Computed values

We ran r2SCAN on Sr2Pd4Sb3P [P-4m2] and found that its E_f is -0.80 eV atom⁻¹.

When triclinic RbTl2TiBr6 [P-1] is calculated with r2SCAN+U+rVV10, the E_f is -1.33 eV atom⁻¹.

We ran r2SCAN on Co3Ni [P21/m] and found that its E_f is 0.00 eV atom⁻¹.

When cubic CuZnGa [F-43m] is calculated with r2SCAN, the E_f is -0.03 eV atom⁻¹.

When tetragonal Ta4CrRu3 [P4/mmm] is calculated with r2SCAN, the E_f is -0.31 eV atom⁻¹.

When triclinic Mg2CrWO6 [P1] is calculated with r2SCAN+U, the E_f is -2.54 eV atom⁻¹.

When CuZnP [P3m1] is calculated with r2SCAN, the E_f is -0.14 eV atom⁻¹.

We ran r2SCAN+rVV10 on tetragonal SrCdCl4 [I4_1/a] and found that its E_f is -2.16 eV atom⁻¹.